GaF$_3$(01-12) surface at a six-coordinate site, reaction Ga(C2H5)2* + F* → Ga vacancy + GaF(C2H5)2(g) at a top Ga atom (originally bonded to 6 F), 2.01 nm² supercell
functional: r2SCAN+rVV10
remark: not checked against measurements; a state may be metastable
energy to desorb the etch product: 2.83 eV